Calculated properties

PBEsol ΔSCF on r2SCAN+rVV10 geometries run on non-crystalline SiO2 carrying 4.1 fluorine atoms per nm² of surface, surface Si atom (bonded to F and 3 O; 1.6 Å below the surface's top heavy atom; one of 4 alike) (remark: its lab check passed, but had no case like this; one small patch, and a learned potential made the glass; the surface is metastable, as it has a lower form) finished: Si 2p3/2 core-electron binding energy (CEBE) relative to vacuum after calibration to a single measured line = 109.51 eV, Si 2p3/2 core-level shift with respect to the substrate line = 0.26 eV
RPBE ΔSCF on r2SCAN+rVV10 geometries run on pristine Ru(0001), Si atom (bonded to 3 C and Cl) of intact adsorbed SiMe3Cl, 0.99 nm⁻² coverage (remark: its lab check passed, but had no case like this; at best metastable, as a reacted form is lower) finished: binding energy of the Si 2p3/2 photoemission line (zero at the Fermi level, calibrated using one measured line) = 101.20 eV
r2SCAN ΔSCF on r2SCAN+rVV10 geometries run on a-Si3N4 surface at coverages of 4.3 nm⁻² for NH2 and 4.3 nm⁻² for NH, surface Si atom (bonded to 3 N, and to F of the adsorbate; 2.4 Å below the adsorbate-free surface's top heavy atom) beside reacted NF3 (split into N2 (with N from the slab, with no bond to the surface), 2 × F (on Si) and HF (with H from the slab, with no bond to the surface)), 0.86 nm⁻² coverage (remark: its lab check passed, but had no case like this; one small patch, and a learned potential made the glass; the surface is metastable, as it has a lower form; other products may be lower) finished: Si 2p3/2 XPS peak position on a binding-energy scale zeroed at the adsorbate-free surface's vacuum level and calibrated with one measured line = 105.76 eV, Si 2p3/2 core-level shift with respect to the substrate line = 0.53 eV, initial-state contribution to the substrate-referenced silicon 2p3/2 binding-energy shift = 0.16 eV, final-state component of the Si 2p3/2 CLS (referenced to the substrate line) = 0.37 eV
PBEsol ΔSCF on r2SCAN+rVV10 geometries run on pristine MgO(100), Si atom (bonded to 4 Cl, and to O of the surface) of intact adsorbed SiCl4, 0.71 nm⁻² coverage (remark: its lab check passed, but had no case like this; a bond of the surface opens) finished: Si 2p3/2 XPS peak position on a binding-energy scale zeroed at the adsorbate-free surface's vacuum level and calibrated with one measured line = 107.73 eV
r2SCAN ΔSCF on r2SCAN+rVV10 geometries run on bare 4H-SiC(11-20) finished: silicon 2p3/2 ionisation energy (interior line, approx. 5 Å below the surface, relative to vacuum, calibrated against a single measured line) = 105.53 eV, carbon 1s ionisation energy (interior line, approx. 5 Å below the surface, relative to vacuum, calibrated against a single measured line) = 287.81 eV
PBEsol ΔSCF on r2SCAN+rVV10 geometries run on silicon (100) surface in the 2×1 reconstruction with one hydrogen atom bonded to each dimer atom, surface Si atom (bonded to H and 2 Si, and to C of the adsorbate; 0.1 Å above the adsorbate-free surface's top heavy atom) beside reacted GaMe3 (split into C2H6Ga (on Si) and CH3 (on Si)), 0.85 nm⁻² coverage (remark: its lab check passed, but had no case like this; other products may be lower) finished: Si 2p3/2 XPS peak position on a binding-energy scale zeroed at the adsorbate-free surface's vacuum level and calibrated with one measured line = 104.43 eV, Si 2p3/2 core-level shift with respect to the substrate line = 0.44 eV
r2SCAN ΔSCF on r2SCAN+rVV10 geometries run on bare CoSi2(111), ending in a Si-Co-Si trilayer, surface Si atom (bonded to 2 Co and 2 Si, and to N of the adsorbate; level with the adsorbate-free surface's top heavy atom; one of 2 alike) beside intact adsorbed NH, coverage 0.91 per nm² (remark: its lab check passed, but had no case like this; a bond of the surface opens) finished: binding energy of the Si 2p3/2 photoemission line (zero at the Fermi level, calibrated using one measured line) = 99.40 eV, Si 2p3/2 core-level shift with respect to the substrate line = 0.01 eV, initial-state contribution to the substrate-referenced silicon 2p3/2 binding-energy shift = 0.24 eV, final-state component of the Si 2p3/2 CLS (referenced to the substrate line) = -0.23 eV
PBEsol ΔSCF on r2SCAN+rVV10 geometries run on amorphous InGaZnO4 with 6.9 OH per nm², Si atom (in SiH2; bonded to 2 H, and to 2 O of the surface) of the adsorbed product of the step O-H* + O-SiH3* → (O)2SiH2* + H2 (earlier: SiH3(NiPr2) binds at O-H and loses NiPr2 as HNiPr2), coverage 0.86 per nm² (remark: its lab check passed, but had no case like this; one small patch, and a learned potential made the glass; the surface is metastable, as it has a lower form; the product may have lower forms) finished: Si 2p3/2 XPS peak position on a binding-energy scale zeroed at the adsorbate-free surface's vacuum level and calibrated with one measured line = 105.90 eV
r2SCAN ΔSCF on r2SCAN+rVV10 geometries run on clean (0001) face of Al2O3 in the alpha phase, Si atom (in SiH3; bonded to 3 H, and to O of the surface) of reacted SiH3Cl (split into SiH3 (on O) and Cl (on Al)), 0.73 nm⁻² coverage (remark: its lab check passed, but had no case like this; other products may be lower) finished: Si 2p3/2 XPS peak position on a binding-energy scale zeroed at the adsorbate-free surface's vacuum level and calibrated with one measured line = 106.45 eV
RPBE ΔSCF on r2SCAN+rVV10 geometries run on NiSi(010) (clean surface, Pnma indexing, b = shortest axis), surface Si atom (bonded to 4 Ni and Si, and to O of the adsorbate; level with the adsorbate-free surface's top heavy atom) beside intact adsorbed WOCl4, 0.89 nm⁻² coverage (remark: its lab check passed, but had no case like this; the thin slab distorts; the surface is metastable, as it has a lower form; at best metastable, as a reacted form is lower) finished: binding energy of the Si 2p3/2 photoemission line (zero at the Fermi level, calibrated using one measured line) = 99.94 eV, Si 2p3/2 core-level shift with respect to the substrate line = 0.26 eV
PBEsol ΔSCF on r2SCAN+rVV10 geometries run on hydroxylated monoclinic HfO2(-111), with 2.3 terminal OH and 2.3 bridging OH per nm², Si atom (bonded to 4 Cl, and to O of the surface) of intact adsorbed SiCl4, coverage 0.76 per nm² (remark: its lab check passed, but had no case like this; at best metastable, as a reacted form is lower) finished: Si 2p3/2 XPS peak position on a binding-energy scale zeroed at the adsorbate-free surface's vacuum level and calibrated with one measured line = 108.58 eV
r2SCAN ΔSCF on r2SCAN+rVV10 geometries run on Ir(111) with one fcc-bound O atom per four top-layer Ir atoms (2×2 periodicity), Si atom (in SiH2; bonded to 2 H, and to O and Ir of the surface) of reacted SiH4 (split into SiH2 (on Ir and O) and 2 × H (on Ir)), 0.98 nm⁻² coverage (remark: its lab check passed, but had no case like this; other products may be lower) finished: binding energy of the Si 2p3/2 photoemission line (zero at the Fermi level, calibrated using one measured line) = 100.03 eV
RPBE ΔSCF on r2SCAN+rVV10 geometries run on pristine Co(0001), Si atom (in SiH3; bonded to 3 H, and to 3 Co of the surface) of reacted SiH4 (split into SiH3 (on Co) and H (on Co)), 1.19 nm⁻² coverage (remark: its lab check passed, but had no case like this; other products may be lower) finished: binding energy of the Si 2p3/2 photoemission line (zero at the Fermi level, calibrated using one measured line) = 99.73 eV
PBEsol ΔSCF on r2SCAN+rVV10 geometries run on bare, unpassivated (001) surface of the C54 polymorph of TiSi2, surface Si atom (bonded to 2 Si and 4 Ti, and to Si of the adsorbate; 0.1 Å above the adsorbate-free surface's top heavy atom) beside reacted SiHCl3 (split into Cl2HSi (on Si and Ti) and Cl (on Ti)), 0.64 nm⁻² coverage (remark: its lab check passed, but had no case like this; the thin slab distorts; the surface is metastable, as it has a lower form; other products may be lower) finished: binding energy of the Si 2p3/2 photoemission line (zero at the Fermi level, calibrated using one measured line) = 99.55 eV, Si 2p3/2 core-level shift with respect to the substrate line = 0.39 eV
PBEsol ΔSCF on r2SCAN+rVV10 geometries run on pristine Cu(111), Si atom (bonded to 3 H and N) of intact adsorbed trisilylamine, 1.14 nm⁻² coverage (remark: its lab check passed, but had no case like this) finished: binding energy of the Si 2p3/2 photoemission line (zero at the Fermi level, calibrated using one measured line) = 100.99 eV
RPBE ΔSCF on r2SCAN+rVV10 geometries run on pristine Rh(111), Si atom (in C4H13NSi2; bonded to N and C, and to 3 Rh of the surface) of reacted SiMe3(NHSiMe3) (split into C4H13NSi2 (on Rh) and 2 × CH3 (on Rh)), 1.01 nm⁻² coverage (remark: its lab check passed, but had no case like this; other products may be lower) finished: binding energy of the Si 2p3/2 photoemission line (zero at the Fermi level, calibrated using one measured line) = 100.04 eV